* H_i in a-In-Zn-O (In:Zn = 5:1), structure 4, 174 atoms per cell, E_F = E_C, μ = ½E(H2): HISS (remark: a learned potential made the glass; not checked against measurements) formation energy at the most stable site (charge +1) -1.47 eV, formation energy at the most stable site (charge -1, counting only the hydride at -1) 0.56 eV
* H_i in a-In-W-O (In:W = 14:1), structure 1, 156 atoms per cell, E_F = E_C, μ = ½E(H2): HSE06 (relaxed in HSE06) (remark: a learned potential made the glass; not checked against measurements; includes a lasting rearrangement of the glass) formation energy at the most stable site (charge -1, as a hydroxyl beside two trapped electrons) 0.34 eV
* interstitial hydrogen in amorphous indium gallium magnesium oxide (In:Ga:Mg = 1:1:1), structure 6, 154 atoms per cell, E_F = E_C, μ = ½E(H2): HSE06 (remark: a learned potential made the glass; not checked against measurements; includes a lasting rearrangement of the glass) formation energy at the most stable site (charge -1, as a hydroxyl beside two trapped electrons) -0.73 eV
* interstitial hydrogen in amorphous SnO2, structure 4, 156 atoms per cell, E_F = E_C, μ = ½E(H2): DD-PBE0 (remark: a learned potential made the glass; not checked against measurements) formation energy at the most stable site (charge +1) -1.64 eV, formation energy at the most stable site (charge -1, counting only the hydride at -1) 0.08 eV
* H_i in a-In-Sn-O (In:Sn = 5:1), structure 2, 155 atoms per cell, E_F = E_C, μ = ½E(H2): HISS (remark: a learned potential made the glass; not checked against measurements; includes a lasting rearrangement of the glass) formation energy at the most stable site (charge -1, as a hydroxyl beside two trapped electrons) -0.26 eV
* interstitial hydrogen in amorphous indium gallium zinc oxide (In:Ga:Zn = 5:1:6), structure 3, 162 atoms per cell, E_F = E_C, μ = ½E(H2): HISS (remark: a learned potential made the glass; not checked against measurements; includes a lasting rearrangement of the glass) formation energy at the most stable site (charge -1, as a hydroxyl beside two trapped electrons) -0.13 eV
* H_i in a-In-W-O (In:W = 5:1), average over samples, Fermi energy at the conduction band bottom, with respect to ½H2: DD-PBE0 (remark: a learned potential made the glass; not checked against measurements; single trapped electrons weren't searched, and may be lower in hybrids) formation energy at the most stable site (charge +1) -0.58 eV, formation energy at the most stable site (charge -1, counting only the hydride at -1) 0.06 eV
* interstitial hydrogen in amorphous indium tungsten zinc oxide (In:W:Zn = 3:1:2), structure 5, 155 atoms per cell, E_F = E_C, μ = ½E(H2): HSE06 (relaxed in HSE06) (remark: a learned potential made the glass; not checked against measurements) formation energy at the most stable site (charge +1) -0.58 eV, formation energy at the most stable site (charge -1, counting only the hydride at -1) -0.05 eV
* interstitial H in amorphous In2O3 (in cells of 150 atoms), structure 6, 150 atoms per cell, E_F = E_C, μ = ½E(H2): HSE06 (remark: a learned potential made the glass; not checked against measurements) formation energy at the most stable site (charge +1) -1.82 eV, formation energy at the most stable site (charge -1, counting only the hydride at -1) 0.94 eV
* O vacancy in amorphous In–Ga–O with a cation ratio In:Ga of 1:5, structure 5, 180 atoms per cell, E_F = E_C, μ = ½E(O2): HSE06 (relaxed in HSE06) (remark: a learned potential made the glass; not checked against measurements) formation energy at the most stable site (charge +2) 3.05 eV
* O vacancy in amorphous Ga–Zn–O with a cation ratio Ga:Zn of 1:1, structure 5, 162 atoms per cell, E_F = E_C, μ = ½E(O2): DD-PBE0 (remark: a learned potential made the glass; not checked against measurements) formation energy at the most stable site (charge +2) 4.44 eV
* interstitial hydrogen in amorphous indium gallium zinc oxide (In:Ga:Zn = 1:2:1), structure 6, 171 atoms per cell, E_F = E_C, μ = ½E(H2): HISS (remark: a learned potential made the glass; not checked against measurements) formation energy at the most stable site (charge +1) -0.54 eV, formation energy at the most stable site (charge -1, counting only the hydride at -1) 0.32 eV